At the rVV10 level, ordered Ga0.5Al0.5N (P4/nmm, tetragonal) shows a calculated smallest direct gap of 1.786 eV.
According to DFT (PBEsol), CaNiGeH (P4/nmm) has a resistivity at 300 K of 23.0 μΩ cm.